Simulation summary

We ran PBEsol ΔSCF on r2SCAN+rVV10 geometries on a surface Rh atom (bonded to 9 Rh, and to Co of the adsorbate; level with the adsorbate-free surface's top heavy atom) beside the adsorbed product of the step CoCp(CO)2 → Co(C5H5)(CO)* + CO* on bare Rh(111) surface (surface coverage 1.01 nm⁻²) (remark: its lab check passed, but had no case like this; the product may have lower forms) and found that its Rh 3d5/2 BE (vs. E_F, one-point calibration to experiment) is 307.04 eV and its ΔBE(Rh 3d5/2) vs. the substrate peak is -0.18 eV.